Calculated properties

Formula; Symmetry; Case; Functional; Average DOS within approximately ±0.4 eV of the Fermi level [states/eV per atom]
In₃AlN₃P; #156; C_N center (next to 1 Al), 1 out of 12; LDA; 0.077